Mg<sub>2</sub>SeTe [I-42d, no. 122], (110) face, 13.1 Å slab / GGA-PBEsol / electron affinity 3.5 eV
Ag-In-Au compound Ag<sub>12</sub>InAu<sub>3</sub> [Im-3m, no. 229] / SCAN+rVV10 / density of states within about 0.4 eV of the Fermi level 0.248 states/eV per atom